Within ωB97M(2)//PBE0-D3(BJ), the gas-phase reaction P(OiPr)3 + H2O → P(OH)(OiPr)2 + iPrOH (remark: not checked against measurements; the barrier from the reactants' complex may be much higher) is found to have an apparent enthalpy barrier of the single step at 298 K, relative to infinitely separated reactants of 165.4 kJ mol⁻¹.

Within r2SCAN-D4//ωB97X-D3(BJ), dissociative ionization of gas-phase SF₄Cl by electron impact to give SF₄⁺ + Cl + 2e⁻ (remark: not checked against measurements) is found to have an Eth (thermochemical, 0 K) of 12.03 eV.